{"formula": "Ni8Zn2Al3Si3", "sg": "R3", "xc": "GGA-PBE", "enthalpy of formation [eV/atom]": -0.53}
{"formula": "Fe2 O12 Y5", "sg": "C2/m, monoclinic", "xc": "PBE+U", "enthalpy of formation [eV/atom]": -3.04}
{"formula": "H3 N1 Ti4", "sg": "Cmmm, orthorhombic", "xc": "r²SCAN", "enthalpy of formation [eV/atom]": -0.79}
{"formula": "Heusler Co2MnSb", "xc": "GGA-PBE", "net magnetic moment μ [μB/atom]": 1.50}